Formula & Space group & Case & Method & Result \\
\hline
h-BN & P63/mmc & Nb on B's site & DD-RSH-CAM & minimum Nb–N interatomic distance in charge state +2 1.84 Å; displacement of Nb from the lattice site in charge state +2 1.00 Å; minimum Nb–N interatomic distance in charge state +1 1.90 Å; displacement of Nb from the lattice site in charge state +1 1.10 Å; minimum Nb–N interatomic distance in charge state 0 1.97 Å; displacement of Nb from the lattice site in charge state 0 1.19 Å \\
alpha-Si3N4 & P31c & Nb on Si's site, on the 6c site with 4 N neighbours at a mean 1.74 Å & DD-RSH-CAM & minimum Nb–N interatomic distance in charge state +1 1.90 Å; displacement of Nb from the lattice site in charge state +1 0.10 Å; minimum Nb–N interatomic distance in charge state 0 1.93 Å; displacement of Nb from the lattice site in charge state 0 0.17 Å; minimum Nb–N interatomic distance in charge state -1 1.98 Å; displacement of Nb from the lattice site in charge state -1 0.27 Å \\
InAl7N8 & Cm & Nb on In's site, an ordered alloy & DFT-r2SCAN & minimum Nb–N interatomic distance in charge state +2 1.93 Å; displacement of Nb from the lattice site in charge state +2 0.05 Å; minimum Nb–N interatomic distance in charge state +1 1.97 Å; displacement of Nb from the lattice site in charge state +1 0.11 Å; minimum Nb–N interatomic distance in charge state 0 2.04 Å; displacement of Nb from the lattice site in charge state 0 0.26 Å \\
wurtzite GaN & P63mc & Nb on Ga's site & DFT-HSE06 & minimum Nb–N interatomic distance in charge state +2 1.94 Å; displacement of Nb from the lattice site in charge state +2 0.04 Å; minimum Nb–N interatomic distance in charge state +1 1.97 Å; displacement of Nb from the lattice site in charge state +1 0.11 Å; minimum Nb–N interatomic distance in charge state 0 2.04 Å; displacement of Nb from the lattice site in charge state 0 0.17 Å \\
Al1 N1 & - & $\mathrm{Nb_{Al}}$ & DFT-HSE06 & minimum Nb–N interatomic distance in charge state -1 2.08 Å; displacement of Nb from the lattice site in charge state -1 0.22 Å; minimum Nb–N interatomic distance in charge state -2 2.11 Å; displacement of Nb from the lattice site in charge state -2 0.22 Å \\